First-principles data

Q: What does r2SCAN meta-GGA give for the bismuth magnesium indium oxide BiMg2InO6 (space group R3)?
A: The NLO coefficient d_powder is 8.90 pm/V, the largest nonlinear optical coefficient d with fundamental and second harmonic polarised in the same direction is 14.1 pm/V and the nonlinear optical Miller delta δ_M is 0.201 pm/V.

Q: What does r2SCAN meta-GGA give for In2ZnTe3Se (space group P1)?
A: The NLO coefficient d_powder is 70.4 pm/V, the largest nonlinear optical coefficient d with fundamental and second harmonic polarised in the same direction is 112 pm/V and the nonlinear optical Miller delta δ_M is 0.177 pm/V.

Task: estimate the r2SCAN meta-GGA result for BaB4O7 (space group Pmn21).
Answer: NLO coefficient d_powder 0.95 pm/V, largest nonlinear optical coefficient d with fundamental and second harmonic polarised in the same direction 1.87 pm/V and nonlinear optical Miller delta δ_M 0.094 pm/V

Task: estimate the r2SCAN meta-GGA result for CuPN2 (space group I-42d).
Answer: NLO coefficient d_powder 4.74 pm/V, largest nonlinear optical coefficient d with fundamental and second harmonic polarised in the same direction 6.47 pm/V and nonlinear optical Miller delta δ_M 0.036 pm/V